DFT results

* FeBaSO6 (P312, no. 149): r2SCAN+rVV10 enthalpy of formation -1.78 eV/atom
* InAl4As4Bi (R3m, no. 160): r2SCAN meta-GGA enthalpy of formation -0.41 eV/atom
* ZnBa3N2O (P4/mmm, no. 123): TM enthalpy of formation -1.10 eV/atom
* B7NSb6 (R3): r2SCAN meta-GGA enthalpy of formation 0.39 eV/atom
* Zn4Cd2SeTe5 (P3m1, no. 156): TPSS (remark: doubtful: it includes the strain energy of another functional's geometry) enthalpy of formation -0.41 eV/atom
* Cu2MgSiSe3Te (Cm, no. 8): SevenNet-l3i5 (machine-learned potential) enthalpy of formation -0.46 eV/atom
* Hf2CAs (R3m, no. 160): HSE06 hybrid DFT enthalpy of formation -1.04 eV/atom
* La2AgSi3 (P-6m2): DFT (PBEsol) enthalpy of formation -0.66 eV/atom
* Sc3Se2O2 (C2/m, no. 12): r2SCAN+D3(BJ) enthalpy of formation -2.62 eV/atom
* SnAg4Cu (C2/m, no. 12): DFT-LDA (remark: doubtful: it includes the strain energy of another functional's geometry) enthalpy of formation 0.06 eV/atom
* HfGe (Fm-3m, no. 225): MS2 enthalpy of formation -0.62 eV/atom
* orthorhombic InS (Pnnm, no. 58): DFT (PBEsol) enthalpy of formation -0.53 eV/atom [experiment: formation enthalpy -33 kcal/mol (298 K)]
* AgMgCa4 (P4/mmm, no. 123): r2SCAN-L (remark: doubtful: it includes the strain energy of another functional's geometry) enthalpy of formation -0.11 eV/atom
* GeSiO4 (P222_1, no. 17): r2SCAN+rVV10 enthalpy of formation -2.39 eV/atom
* Zn4Cd3Te7 (R3m, no. 160): DFT-LDA enthalpy of formation -0.38 eV/atom
* Hf3S2Se3Te (P3m1, no. 156): rVV10 enthalpy of formation -1.32 eV/atom
* NbBaNO2 (P4mm, no. 99): DFT-LDA (remark: doubtful: it includes the strain energy of another functional's geometry) enthalpy of formation -2.62 eV/atom
* K2PBr5 (I4mm, no. 107): mBEEF enthalpy of formation -1.19 eV/atom
* Ag2SOH2 (Pmn2_1, no. 31): DFT (PBEsol) enthalpy of formation -0.28 eV/atom
* foordite Nb2SnO6: DFT (PBEsol) enthalpy of formation -2.44 eV/atom
* MgZn5GeO8 (Immm): DFT-LDA (remark: doubtful: it includes the strain energy of another functional's geometry) enthalpy of formation -1.92 eV/atom
* CoIrRuNb (Pmmm, no. 47): vdW-DF-C09 enthalpy of formation -0.35 eV/atom
* Co3NiSi4 (R3, no. 146): vdW-DF (remark: doubtful: it includes the strain energy of another functional's geometry) enthalpy of formation -0.28 eV/atom
* TaSeS (P2/m, no. 10): DFT (PBEsol) (remark: doubtful: it includes the strain energy of another functional's geometry) enthalpy of formation -0.96 eV/atom